{"formula": "titanium nitride (TiN)", "sg": "Fm-3m", "case": "open step along [11-2] on the Ti-terminated (111) surface, (375) vicinal, unreconstructed one-layer step, 7.4 Å wide terraces, next-to-lowest PBEsol energy edge termination at midpoint chemical potentials, least-coordinated Ti having 2 neighbours, no excess of either element", "xc": "LDA on rescaled PBEsol geometries", "remark": "such dipoles came out smaller than the few measured ones", "dipole moment per step-edge period μ_step (positive for a work function decrease) [D]": 0.957}
{"formula": "nickel (Ni)", "sg": "Fm-3m", "case": "non-close-packed step running along [11-2] on the (111) surface, non-reconstructed (465) vicinal slab, 1 ML step height, 12.2 Å terrace width", "xc": "LDA on rescaled PBEsol geometries", "remark": "such dipoles came out smaller than the few measured ones", "dipole moment per step-edge period μ_step (positive for a work function decrease) [D]": 0.322}